DFT results

rev-vdW-DF2 gives the band of the O-H stretch of hydrogen-bonded OH bonded to two Hf (4 modes per cell) on hydroxylated m-HfO2(001) (7.6 μ-OH per nm²) (1.1 nm² cell) a mean length of the stretching bonds of 0.995 Å.
r2SCAN+rVV10 gives the band of the antisymmetric Ru-C stretch of C bonded to O and Ru (mixed with the skeletal bend at Ru bonded to six C and O; one mode per cell) at the reacting site after the step Ru(chd)(CO)3 → Ru(chd)(CO)2* + CO (chd = 1,3-cyclohexadiene) on surface-hydroxylated α-Al2O3(0001) with bridge-bonded OH at an areal density of 15.3 nm⁻² (1.4 nm² cell) (remark: the product may have lower forms) a mean length of the stretching bonds of 1.874 Å, a Cartesian force constant between the bond's two atoms (along the bond) of 11.4 eV/Å² and a share of the named motion in the band of 57 %.